r2SCAN's bands fitted to HSE06's (with spin-orbit coupling) gives CuAuS (space group Cmcm) an E_g of the adopted band structure in HSE06 with spin-orbit interaction of 1.68 eV. r2SCAN gives post-perovskite CaRhO3 a mass per unit volume of 5.72 g cm⁻³, an energy above the convex hull of competing phases of -24 meV per atom, a cohesive energy E_c of 5.13 eV per atom and a D(E_F) of 0.29 per eV per atom. G0W0@r2SCAN predicts that Ni3Hg2S2 (space group R-3m) has a G0W0 electron lifetime at 2 eV of 4.4 fs, a G0W0 electron inelastic scattering length at 2 eV of 3.2 nm, a G0W0 electron inelastic scattering length at 5 eV of 1.2 nm, a τ_h at 2 eV (G₀W₀) of 1.9 fs and a G0W0 hole inelastic mean free path at 2 eV of 0.21 nm. r2SCAN gives Sc2Ti3Ge4 (space group P21/c) a maximum atomic magnetic moment μ_max of 0.50 μ_B, a saturation magnetisation μ_0M_s of 0.12 T, a magnitude of the spin polarization at the Fermi level of 1 % and a min(E_non-FM) − E_FM of 5 meV per magnetic atom. r2SCAN gives Ti3Sn2O10 (space group P-421m) a cell volume per atom of 11.1 Å3/atom. r2SCAN predicts that Ti3Au (space group Cmcm) (non-spin-polarized) has a formation energy of -0.27 eV per atom. r2SCAN predicts that Cd2SnSiP4 (space group I-4) has a max. principal κ_L (300 K, BTE, r2SCAN) of 12.32 W m⁻¹ K⁻¹. r2SCAN gives the (110) surface of Cs2HfTe3 (space group Cmcm) (remark: perhaps lowered by a distortion) an E_surf of 0.19 J m-2.